crystal, space group, method, crystallographic density D_x [g/cm^3], average nearest-neighbor distance [Å], lattice parameter a [Å], unit-cell parameter b [Å], cell length c [Å], mean Ge-site bond distance (CN = 10) [Å]
CoGeNi₂Si₄, "Pmm2, no. 25", DFT (PBEsol), 5.910, 2.390, 2.740, 3.339, 11.10, 2.827